{"compound": "free-standing (111) slab of polar orthorhombic (Pca21) ZrO2 with 5 cation layers", "system": "polar axis c, with 4 × (O added as a peroxide) on each face per 46 Å² cell", "method": "r2SCAN on r2SCAN+rVV10 geometries", "remark": "not checked against measurements; includes the effect of the field from its faces' net charge", "excess energy per surface area (mean of both faces, relative to the crystal and free O2 at 0 K) [J/m²]": 2.081, "energy relative to the bulk monoclinic (P21/c) phase and free O2 at 0 K [meV per cation]": 644.3, "energy change from the bare film (per O added as a peroxide, taking up O2, negative if favorable) [eV]": 0.523}
{"compound": "free-standing (011) slab of polar orthorhombic (Pca21) HfO2 with 16 cation layers", "system": "polar axis c, bare, faces named by its polarization as cut", "method": "one-shot HSE06 on r2SCAN+rVV10 orbitals and geometries", "remark": "not checked against measurements; the film left that phase as it relaxed, and what it became depends on the search; the phase may yet survive in DFT; a lower form may have been missed", "excess energy per surface area (mean of both faces, relative to the crystal) [J/m²]": 1.535, "energy relative to the bulk monoclinic (P21/c) phase [meV per cation]": 294.2}
{"compound": "free-standing (001) slab of polar orthorhombic (Pca21) Hf0.5Zr0.5O2 with 6 cation layers", "system": "polar axis c, Hf and Zr in alternate planes, with 2 NH3 taken up on each face per 26 Å² cell, faces named by its polarization as cut", "method": "r2SCAN on r2SCAN+rVV10 geometries", "remark": "not checked against measurements; the film left that phase as it relaxed, and what it became depends on the search", "excess energy per surface area (mean of both faces, relative to the crystal and free NH3 at 0 K) [J/m²]": 0.637, "energy relative to the bulk monoclinic (P21/c) phase and free NH3 at 0 K [meV per cation]": 230.5}